DFT results

Within DFT (r2SCAN), AlB2-type vanadium diboride in P6/mmm is found to have a formation energy of -0.77 eV/atom. Experiment gives it a formation enthalpy of -203.67 kJ/mol (298 K).